Computed values

compound & symmetry & case & functional & remark & result \\
\hline
CaMn$_{2}$As$_{2}$ & P$\bar{3}$m1, trigonal & - & HSE & not the ground state & volume 23.0 Å³ per atom \\
SrPbTeO6 & P312 & +3% shear strain between [0001] and [11-20] & r²SCAN & - & static permittivity 10.3 \\
ordered CdSe$_{0.5}$S$_{0.5}$ & P$\bar{4}$m2, tetragonal & 3:3 superlattice & PBE0 & - & calculated band gap 2.34 eV \\
ordered In$_{0.5}$Ga$_{0.5}$VO$_{4}$ & C2/m, monoclinic & - & PBEsol+U & - & bulk modulus 92 GPa \\